{"compound": "magnesium at the [11̄0] tilt Σ11 (113) symmetric coincidence-site-lattice grain boundary in FCC Cu", "system": "area per solute atom of 0.85 nm²", "method": "r²SCAN", "remark": "only its sign was checked against measurements", "solute-induced change in the work of separation per solute atom in the Rice-Wang model, lowest-energy site on either fracture surface (negative = embrittling) [eV]": -0.55, "change in ideal work of separation per area, solute in its most stable free-surface site on either side [J/m2]": -0.10}
{"compound": "interfacial Zn in the Cu(111)/Ta-TaN(0001) coincidence interface (Ta-terminated TaN, WC structure type)", "system": "one impurity atom per 0.66 nm², near-coincidence match of 4:3 surface cells, in-plane rotation 30°, misfit accommodated by straining TaN -0.6% and -0.6%", "method": "GGA-PBEsol", "remark": "the same calculation in r2SCAN missed its lab check; an idealized interface, with no sites tried inside the TaN; the conductor would break within itself first", "effect of solute on work of separation, per solute atom, Rice-Wang (positive = cohesion-enhancing, negative = embrittling), Cu-side fracture surface carrying the solute [eV]": -0.23}
{"compound": "Σ5 (310)[001] symmetric tilt coincidence-site-lattice boundary in CsCl-type RhAl with W occupying the Rh site", "system": "area per solute atom of 0.84 nm²", "method": "RPBE", "remark": "not checked against measurements", "solute-induced change in the work of separation per solute atom in the Rice-Wang model, lowest-energy site on either fracture surface (negative = embrittling) [eV]": 0.80}
{"compound": "chlorine at the coincidence interface of rhodium (111) with silicon-terminated 3C-SiC(111)", "system": "one impurity atom per 0.75 nm², near-coincidence match of 4:3 surface cells, in-plane rotation 30°, misfit accommodated by straining SiC 0.7% and 0.7%", "method": "RPBE", "remark": "the same calculation in r2SCAN missed its lab check; an idealized interface, with no sites tried inside the SiC; the conductor would break within itself first", "effect of solute on work of separation, per solute atom, Rice-Wang (positive = cohesion-enhancing, negative = embrittling), Rh-side fracture surface carrying the solute [eV]": -3.67}
{"compound": "Cr-doped (101̄2)[12̄10] symmetric tilt GB in hcp Ru", "system": "area per solute atom of 0.69 nm²", "method": "r²SCAN", "remark": "only its sign was checked against measurements", "ΔW_sep per solute atom (Rice-Wang), as-cleaved solute site, negative for embrittlement [eV]": 0.10, "W_sep(segregated) − W_sep(clean), as-cleaved solute position [J/m2]": 0.02}
{"compound": "Al substituting for Ti at the (131) twin boundary in C54 TiSi2", "system": "one solute atom per 0.73 nm², with a the shortest axis and c the longest", "method": "GGA-PBEsol", "remark": "not checked against measurements", "ΔW_sep per solute atom (Rice-Wang), as-cleaved solute site, negative for embrittlement [eV]": -0.37}
{"compound": "Ge at the Σ13 (431) symmetric tilt grain boundary about [1̄11] in bcc Mo", "system": "area per solute atom of 1.01 nm²", "method": "r²SCAN", "remark": "only its sign was checked against measurements", "solute-induced change in the work of separation per solute atom in the Rice-Wang model, lowest-energy site on either fracture surface (negative = embrittling) [eV]": -1.36, "change in ideal work of separation per area, solute in its most stable free-surface site on either side [J/m2]": -0.22}
{"compound": "Σ5 (310)[001] symmetric tilt coincidence-site-lattice boundary in CsCl-type NiAl with Cl occupying the Ni site", "system": "area per solute atom of 0.78 nm²", "method": "r²SCAN", "remark": "not checked against measurements; the host has moments that may be an artifact", "solute-induced change in the work of separation per solute atom in the Rice-Wang model, lowest-energy site on either fracture surface (negative = embrittling) [eV]": -4.21, "change in ideal work of separation per area, solute in its most stable free-surface site on either side [J/m2]": -0.87, "surface segregation energy from a substitutional site in bulk NiAl, solute at its most stable site on either fracture surface (negative if bound) [eV]": -6.22}
{"compound": "O in an interstitial site of the Σ3 (111)[11̄0] symmetrical tilt boundary in CsCl-structured RuAl", "system": "area per solute atom of 0.62 nm²", "method": "RPBE", "remark": "not checked against measurements; the fracture surfaces are metastable", "solute-induced change in the work of separation per solute atom in the Rice-Wang model, lowest-energy site on either fracture surface (negative = embrittling) [eV]": -1.44}
{"compound": "titanium at the coincidence-lattice interface of molybdenum (110) with the (0001) face of β-phase Si₃N₄", "system": "one impurity atom per 1.05 nm², near-coincidence match of 15:2 surface cells, in-plane rotation 19.5°, misfit accommodated by straining Si₃N₄ 3.6% and 1.5%", "method": "RPBE", "remark": "the same calculation in r2SCAN missed its lab check; an idealized interface, with no sites tried inside the Si3N4; includes a transfer of charge that parted faces wouldn't have", "effect of solute on work of separation, per solute atom, Rice-Wang (positive = cohesion-enhancing, negative = embrittling), Si₃N₄-side fracture surface carrying the solute [eV]": 0.06}
{"compound": "C interstitial in the (211) twin boundary of WSi₂ with the C11b structure", "system": "area per solute atom of 0.85 nm²", "method": "r²SCAN", "remark": "not checked against measurements", "ΔW_sep per solute atom (Rice-Wang), as-cleaved solute site, negative for embrittlement [eV]": -0.70, "W_sep(segregated) − W_sep(clean), as-cleaved solute position [J/m2]": -0.13, "E_seg^FS of an interstitial solute from bulk WSi₂, solute kept at its as-cleaved position (negative = bound) [eV]": -3.59}
{"compound": "F at the coincidence interface of Rh(111) with O-terminated α-quartz SiO2(0001)", "system": "one solute atom per 0.81 nm², matched at 13:4 surface cells, rotated by 13.9°, SiO2 strained by -1.5% and -1.5%", "method": "r²SCAN", "remark": "this method missed its lab check; an idealized interface, with no sites tried inside the SiO2; a lower, rearranged form isn't counted; the host has moments that may be an artifact; the fracture surfaces are metastable; the bare oxygen-rich face may have a lower form", "effect of solute on work of separation, per solute atom, Rice-Wang (positive = cohesion-enhancing, negative = embrittling), Rh-side fracture surface carrying the solute [eV]": -2.22, "ΔW_sep per unit area, solute staying with the Rh slab on separation [J/m2]": -0.44}